According to r2SCAN meta-GGA, La14YMg [Amm2] has an asymmetry parameter η of the Y EFG tensor of 0.08 and an asymmetry parameter η of the Mg EFG tensor of 0.22.